crystal  space group  case  functional  theoretical electronic band gap [eV]
Ga2AlAs3  Imm2, #44  (001) in-plane biaxial strain of -0.75%  HSE06@PBE  1.74